Simulation summary

low-density a-InGaZnO4 model with ρ = 5.24 g·cm⁻³, O atom (bonded to 1 Ga and 2 Zn; 2.87 Å from the defect) at interstitial H (charge -1; as H on metal; nearest metals Zn at 1.6 Å, Zn at 1.8 Å, Zn at 3.3 Å, Ga at 3.4 Å and Ga at 3.7 Å) by LAK on r2SCAN geometries (remark: such values missed their lab check; a learned potential made the glass; usually not the lowest form at this charge) → ¹⁷O quadrupolar coupling constant C_Q 4.06 MHz